Simulation summary

Calculations on tetragonal BaSrHf2O6 (P4/mmm) with rev-vdW-DF2 yield a mean electron effective mass of 0.46 electron masses. Calculations on trigonal Ge2S3Se (P3m1) (on the lattice of Sn2S3Se) with PBE+D3(BJ) (remark: without LO-TO splitting) yield a highest zone-center phonon frequency of 339 cm⁻¹. With r2SCAN, we obtain for monoclinic TaNb3As2P2 (Cm) (+1% biaxial strain in the (001) plane) an energy relative to the unstrained cell of 2.902 meV/atom and a mean in-plane stress, positive in tension of 2.897 GPa. Calculations on tetragonal Zr3HfO8 (P-4m2) (+1% biaxial strain in the (001) plane) with PBEsol yield a strain normal to the (001) plane of -0.397 %. With PBEsol, we obtain for GaAlP2 (P3m1) (at 1 GPa) a volume of 20 Å³ per atom. With RPBE, we obtain for cubic MoAg (Pm-3m) a density of states within about 0.2 eV of the Fermi level of 1.444 states/eV per atom and a mean Fermi velocity of 3.773 10⁵ m/s. With PBEsol, we obtain for cubic magnesium orthosilicate (Mg2SiO4) (Fd-3m) (-1% biaxial strain in the (001) plane) a mean electron effective mass of 0.39 electron masses. Calculations on a nanosheet of tin(II) selenide (SnSe) with PBEsol (remark: without LO-TO splitting) yield a highest zone-center phonon frequency of 197 cm⁻¹. With PBEsol, we obtain for tetragonal Fe6CoNi5 (P4/mmm) (+3% biaxial strain in the (001) plane) (remark: doubtful) an energy relative to the unstrained cell of 12.31 meV/atom. With PBE, we obtain for hexagonal HfZrN2 (P-6m2) (remark: without LO-TO splitting) a highest zone-center phonon frequency of 630 cm⁻¹. With PBEsol, we obtain for TaWC2 (R-3m) (+1.6% uniaxial strain along [1-100]) a volume of 11 Å³ per atom. Calculations on monoclinic tantalum(V) oxide (Ta2O5) (Cm) (+3% shear strain between [100] and [010]) with r2SCAN yield a mean distance to the nearest neighbour of 1.935 Å and a shortest distance from O to its first shell of neighbours of 1.862 Å.